Computed values

crystal; case; method; remark; Bader charge of Ar [e]; largest displacement of an atom of the glass [Å]; strain energy of the glass [eV]
SiO2 (amorphous, ordinary density, from bond switching); one Ar atom, guest at the saddle point in one glass model's migration bottleneck, inside a ring with 7 Si and 7 O members, centred 2.33 Å from the nearest atom before gas insertion, tightest contact Ar to O 2.58 Å; r²SCAN+rVV10; the glass is a bond-switching model; -0.01; 0.27; 0.27